DFT results

compound, symmetry, expt., theory, enthalpy of formation [eV per atom]
monoclinic Rb2LiFeO4, C2, -, PBE, -1.5
CsCl-type LiHg, Pm-3m, formation enthalpy -20.8 kcal/mol, PBE, -0.4